Calculated properties

PBEsol on HSE06 geometries gives Br on O's site in bixbyite In2O3 [Ia-3] (charge +2, spin 1/2, about C1 symmetry, nucleus: In with 4 O at 2.05 to 2.13 Å and 1 Br at 2.48 Å, 2.54 Å from the atom with the most spin) (remark: the isotropic part lacks core polarization) an isotropic part of the ¹¹⁵In hyperfine interaction of -11.2 MHz and a ¹¹⁵In anisotropic HF coupling A_aniso (A∥ = A_iso + 2A_aniso) of -1.38 MHz. PBEsol on HSE06 geometries gives a pair made of phosphorus-site oxygen and indium-site silicon (O_P–Si_In) in zinc-blende InP [F-43m, #216] (charge +1, spin 1/2, about Cs symmetry, nucleus: In with 3 P at 2.54 to 2.56 Å, with the most spin, mean of 2 alike) (remark: this charge is never the stable one; the isotropic part lacks core polarization) an isotropic part of the ¹¹⁵In hyperfine interaction of 788 MHz and a ¹¹⁵In anisotropic HF coupling A_aniso (A∥ = A_iso + 2A_aniso) of 60.6 MHz.